triclinic Sr$_2$SbSnAs (P$\bar{1}$, no. 2), neutral Sr antisite on the Sb site ($\mathrm{Sr_{Sb}}$), cell size N$_{atoms}$ = 30
functional: r2SCAN+SOC
calculated widest band gap in the vicinity of the Fermi level: 0.402 eV
calculated energy of the lowest unoccupied state relative to the highest occupied state: 0.000 eV